| Compound | Space group | Case | Method | Remark | Result |
|---|---|---|---|---|---|
| x-Ca₂SiO₄ | - | conduction-band electrons | r2SCAN+SOC | - | Seebeck coefficient at 900 K and a carrier concentration of 1e+18 cm⁻³ -553 uV/K; Seebeck coefficient at 900 K and a carrier concentration of 1e+19 cm⁻³ -356 uV/K; Seebeck coefficient at 900 K and a carrier concentration of 1e+20 cm⁻³ -171 uV/K |
| NpAm₆O₁₂ (neptunium americium oxide) | R-3 | - | DFT (r2SCAN) | may be too low, without LO-TO splitting | high-frequency edge of the phonon DOS 534 cm⁻¹ |
| CoGaAlO₄ (cobalt gallium aluminum oxide) | P4₁ | - | r2SCAN+U and HSE06 | - | wavenumber of the most intense infrared band 561 cm⁻¹; IR intensity of the most intense mode 720 km/mol; total infrared intensity 4661 km/mol; max. polar LO freq. 773 cm⁻¹ |
| Sr₂CoWO₆ (strontium cobalt tungsten oxide) | P-1 | - | hybrid DFT (HSE06) | - | high-frequency dielectric constant 4.37; refractive index 2.09; refractive index anisotropy (Δn) 0.009; sub-gap reflectivity R 0.124; electronic polarizability αe 15.8 Å³ per formula unit |
| NiSnP₂O₈ | P2₁/m | temp. 600 K | r2SCAN+U | - | single-grain lattice thermal conductivity κl (a axis, 100 nm grain) 2.7 W/(m K); lattice contribution to the thermal conductivity along b within one grain of size 100 nm 3.1 W/(m K); lattice thermal conductivity κL of an individual 100 nm crystallite along the c axis 2.3 W/(m K) |
| Sr₂P₇Br | P2₁3 | - | DFT (r2SCAN) | - | maximum longitudinal piezoelectric modulus e 1.04 C/m²; abs(dh) 0.0 pC/N; maximum longitudinal piezoelectric voltage coefficient g33* 142 mV m/N; maximum k_t² 9.0 %; maximum clamped-film piezoelectric constant e31,f 1.02 C/m² |
| LaScO₃ (lanthanum scandium oxide) | R-3c | - | DFT (r2SCAN) | - | ΔEf -3.81 eV per atom |
| UNd₃O₆Cl₃ | P6₃/m | - | DFT (r2SCAN) | - | square root of the per-axis mean-square displacement (MSD) of Nd at 298 K 0.080 Å; square root of the per-axis mean-square displacement (MSD) of U at 298 K 0.068 Å; square root of the per-axis mean-square displacement (MSD) of O at 298 K 0.087 Å; square root of the per-axis mean-square displacement (MSD) of Cl at 298 K 0.104 Å |